Computed values

Q: What does r2SCAN+rVV10 give for P63/mmc NbSe2(0001) on Fm-3m HfO2(111)?
A: The minimum distance across the interface d$_{min}$ is 3.25 Å and the interfacial dipole is -0.529 eV.

Q: What does r2SCAN+rVV10 with HSE06 band edges give for Li(110) on LaOCl(001) (matlockite structure)?
A: The electron Schottky barrier is 0.589 eV.

Task: estimate the a dielectric-dependent hybrid with spin–orbit coupling result for the interface of β-Ga$_{2}$O$_{3}$ with β-Al$_{0.25}$Ga$_{1.75}$O$_{3}$ on β-Al$_{0.25}$Ga$_{1.75}$O$_{3}$(−201) (remark: this method failed a lab check: barrier for holes).
Answer: valence-band offset (β-Ga$_{2}$O$_{3}$ minus β-Al$_{0.25}$Ga$_{1.75}$O$_{3}$) -0.00447 eV

Q: What does r2SCAN+rVV10 give for P4/mmm K2PdCl4(111) on P42/mnm SnO2(100)?
A: The work of separation is 0.401 J/m^2, the minimum distance across the interface d$_{min}$ is 2.65 Å and the interfacial dipole is -0.844 eV.